Calculated properties

## AgAlP2S6 (monolayer, CuInP2S6-type), without the polar distortion, lattice held at that of the polar form
DFT (PBEsol) results
remark: not checked against measurements; it has no polar well
ΔE relative to the polar state: 0.0 meV per 10-atom cell

## AgLaP2Se6 (monolayer, CuInP2S6-type), without the polar distortion, lattice held at that of the polar form
DFT (PBEsol) results
remark: not checked against measurements
ΔE relative to the polar state: 217.22 meV per 10-atom cell

## AgSbP2S6 (monolayer, CuInP2S6-type), antipolar form, alternate rows of cells reversed, at the polar phase's lattice
DFT (LDA) results
remark: not checked against measurements
ΔE relative to the polar state: -30.8 meV per 10-atom cell

## a CuInP2S6-type monolayer of CuInP2Se6, at +2% biaxial strain, in a form with the mobile ion in the middle plane, moved towards the phosphorus, on the polar form's lattice
r2SCAN+rVV10 results
remark: not checked against measurements
ΔE relative to the polar state: 151.14 meV per 10-atom cell